Calculated properties

Q: What does vdW-DF2 give for SnGa₂Te [I-42d] (+3% strain along [100], no Poisson relaxation)?
A: The strain-induced change in total energy is 3.654 meV/atom and the uniaxial stress (tension positive) is 1.151 GPa.

Q: What does PET-OMAD-S (machine-learned potential) give for Zr4Se3Te5 [Cm] (remark: doubtful: it includes the strain energy of another functional's geometry)?
A: The formation enthalpy is -0.94 eV per atom.